## HfAs (space group #160)
TM results
density of states within about 0.4 eV of the Fermi level: 0.287 states/eV per atom

## Cs2Tl3Cl5 (space group C2/m), (100) surface, 13.3 Å film
HSE06 hybrid DFT results
calculated band gap: 4.03 eV

## RuRh2Co2Al5 (space group Cm)
PET-OMat-S (machine-learned potential) results
bulk modulus: 186 GPa

## FeIr2Pd(11-20) surface (space group #166), d_slab = 4.0 Å
DFT (PBEsol) results
surface energy: 2.83 J/m2